First-principles data

HISS predicts that Si substituting for N (site 1 of 5) in InAl5N5As (P3m1) (1 in 15) has an electronic density of states near the Fermi level (within about 0.4 eV) of 0.040 states/eV per atom.

HSE predicts that In replacing Ag (10-fold site) in SrAg8Ga4 (P-1, No. 2) (1 in 16) has an electronic density of states near the Fermi level (within about 0.4 eV) of 0.262 states/eV per atom.

HSE gives Nb3WC4 (R-3m, No. 166) an electronic density of states near the Fermi level (within about 0.4 eV) of 0.296 states/eV per atom.

GGA-PBEsol gives V2O3 (C2/m) an electronic density of states near the Fermi level (within about 0.4 eV) of 0.606 states/eV per atom.

BEEF-vdW gives Ga replacing Zn (7-fold site) in La2Zn6Ge3 (P-62m, No. 189) (1 in 18) an electronic density of states near the Fermi level (within about 0.4 eV) of 0.265 states/eV per atom.

HSE predicts that Zn replacing Fe in L21 Co2FeAl (1 in 8) has an electronic density of states near the Fermi level (within about 0.4 eV) of 0.333 states/eV per atom, a spin polarization ratio near the Fermi energy of -17.46 %, a total magnetization of the cell of 39.8 Bohr magnetons and a highest spin magnetic moment among all atomic sites of 3.200 Bohr magnetons.

GGA-PBEsol predicts that Bi substituting for Mo in MoN (P3m1) (1 in 18) has an electronic density of states near the Fermi level (within about 0.4 eV) of 0.530 states/eV per atom.

HSE predicts that a neutral B interstitial in Au2Cu4Sn3Bi3 (P3m1) (36-atom cell) has an electronic density of states near the Fermi level (within about 0.4 eV) of 0.321 states/eV per atom.

r²SCAN gives Zn replacing Al (next to 6 Al, 3 Cu and 3 Ti) in Ti2CuAl (P3m1, No. 156) (1 in 8) an electronic density of states near the Fermi level (within about 0.4 eV) of 0.830 states/eV per atom.

r²SCAN gives Fe replacing Pd (site 4 of 4) in Zr2Pd9Zn (P4/mmm, No. 123) (1 in 36) an electronic density of states near the Fermi level (within about 0.4 eV) of 0.365 states/eV per atom, a spin polarization ratio near the Fermi energy of -9.13 %, a total magnetization of the cell of 4.054 Bohr magnetons and a highest spin magnetic moment among all atomic sites of 3.335 Bohr magnetons.

GGA-PBEsol gives TaCoAl (P-62m, No. 189) an electronic density of states near the Fermi level (within about 0.4 eV) of 0.644 states/eV per atom.

GGA-PBEsol gives Ta5MoPt10 (Immm, No. 71) an electronic density of states near the Fermi level (within about 0.4 eV) of 0.601 states/eV per atom, a Hill shear modulus of 118.2 GPa, an aggregate Young's modulus Y (VRH) of 310.7 GPa, an ω_max(Γ) of the simulation cell of 240.0 cm-1, a ΔE_mix vs. Cmmm Mo3Pt5 and Cmmm Ta3Pt5 of -57.28 meV per atom and a Poisson's ratio (Voigt–Reuss–Hill average) of 0.315.

BEEF-vdW gives Ge substituting for Si in Co2AlSi2 (P-3m1) (1 in 18) an electronic density of states near the Fermi level (within about 0.4 eV) of 0.358 states/eV per atom.

GGA-PBEsol predicts that a neutral Sn vacancy in La4Sn3 (I-43d, No. 220) (28-atom cell) has an electronic density of states near the Fermi level (within about 0.4 eV) of 0.875 states/eV per atom.

r2SCAN+SOC predicts that BaPt4In6 (P-6m2) has an electronic density of states near the Fermi level (within about 0.4 eV) of 0.345 states/eV per atom.

r²SCAN predicts that Zr4InN3 (P6_3/mmc, No. 194) has an electronic density of states near the Fermi level (within about 0.4 eV) of 0.271 states/eV per atom.

GGA-PBEsol predicts that CrIr3Ru2 (Amm2) has an electronic density of states near the Fermi level (within about 0.4 eV) of 0.779 states/eV per atom and a ΔE_mix vs. Amm2 CrRu5 and Amm2 CrIr5 of -88.83 meV per atom.

BEEF-vdW predicts that As replacing Ga in beta-CoGa (1 in 16) has an electronic density of states near the Fermi level (within about 0.4 eV) of 0.557 states/eV per atom, a spin polarization ratio near the Fermi energy of 23.24 %, a total magnetization of the cell of 4.994 Bohr magnetons and a highest spin magnetic moment among all atomic sites of 0.365 Bohr magnetons.

optPBE-vdW gives Li replacing Au in Ta2AuAl (Immm, No. 71) (1 in 9) an electronic density of states near the Fermi level (within about 0.4 eV) of 0.613 states/eV per atom.

r²SCAN gives Zr substituting for Ta in Ta3W5 (Im-3m) (1 in 12) an electronic density of states near the Fermi level (within about 0.4 eV) of 0.613 states/eV per atom.

HSE predicts that La2AgZn4Ge3 (P-4m2) has an electronic density of states near the Fermi level (within about 0.4 eV) of 0.211 states/eV per atom.

optB88-vdW predicts that Ge replacing Si in Fe5B2Si (Fmmm, No. 69) (1 in 4) has an electronic density of states near the Fermi level (within about 0.4 eV) of 0.945 states/eV per atom, a spin polarization ratio near the Fermi energy of -40.61 %, a total magnetization of the cell of 29.95 Bohr magnetons and a highest spin magnetic moment among all atomic sites of 1.831 Bohr magnetons.

mBEEF gives YScAlIn3Te6 (C2, No. 5) an electronic density of states near the Fermi level (within about 0.4 eV) of 0.176 states/eV per atom and a ΔE_mix vs. C2/m YSc2In3Te6 and C2/m YAl2In3Te6 of 6.599 meV per atom.

GGA-PBEsol gives Ta4Co3Ru5Al4 (P-43m, No. 215) an electronic density of states near the Fermi level (within about 0.4 eV) of 0.456 states/eV per atom, a spin polarization ratio near the Fermi energy of 30.81 %, a highest spin magnetic moment among all atomic sites of 0.818 Bohr magnetons and a ΔE_mix vs. Fm-3m TaCo2Al and Fm-3m TaRu2Al of 55.89 meV per atom.